## low-density amorphous structure of InGaZnO₄ at 5.53 grams per cubic centimetre, 10 O atoms (those within 4 Å of the defect) at an O vacancy holding one H (charge -1; as H on metal; the missing O was bonded to 1 In and 2 Ga; nearest metals Ga at 1.6 Å, In at 2.3 Å, Ga at 2.6 Å, Zn at 3.5 Å and Ga at 3.5 Å)
DFT (r2SCAN) results
remark: not checked against measurements; a learned potential made the glass; metals trap two of the electrons, and in HSE06 such forms are almost never as stable as charge +1; includes a lasting rearrangement of the glass; without the cell's charged background, about 0.2 eV higher per unit of positive charge
mean initial-state O 1s binding-energy shift (relative to the same atoms without the defect): -0.03 eV